Simulation summary

Formula, Space group, Case, Theory, Remark, Result
TeAs2, P-3m1, "neutral Te vacancy (6-fold site), 63-atom cell", r2SCAN0, doubtful, theoretical widest gap near the Fermi level 0.710 eV; theoretical gap between filled and empty levels 0.710 eV
TiTa2W2Mo4, C2/m, "(100) surface, 6.4 Å film", BEEF-vdW, doubtful: it includes the strain energy of another functional's geometry, surface energy 3.28 J/m²
CrCo5As, "P4/mmm, tetragonal", -, DFT-PBEsol, -, density of states within about 0.4 eV of the Fermi level 1.039 states/eV per atom; spin polarisation near the Fermi level -18.88 %; largest spin moment on one atom 0.704 μB
tetragonal Sr2CoWO6, -, "(100) face, 5.5 Å film", HISS, not the ground state; doubtful: this k-mesh is coarse for a metal, ionization potential 6.96 eV